We ran r2SCAN+rVV10 on the (11-20) surface of rhombohedral CsGeCl3 (R3m) (ending in Cl over CsGeCl) and found that its outward relaxation of surface Cl atoms relative to the slab center is -0.28 Å.